DFT results

PbMgSn2Br8 (P2/m), 119Sn Mössbauer spectrum; r²SCAN+rVV10; Sn isomer shift relative to CaSnO3 or SnO2 4.25 mm/s; tin quadrupole splitting Δ -0.15 mm/s; principal EFG component Vzz at the Sn site 1.62 ×10²¹ V/m²; asymmetry parameter η of the Sn EFG tensor 0.89
tetragonal BaGeIrSn2 (I4mm), 119Sn Mössbauer spectrum; r²SCAN; Sn isomer shift relative to CaSnO3 or SnO2 2.08 mm/s; tin quadrupole splitting Δ -2.29 mm/s; principal EFG component Vzz at the Sn site 27.6 ×10²¹ V/m²; asymmetry parameter η of the Sn EFG tensor 0.11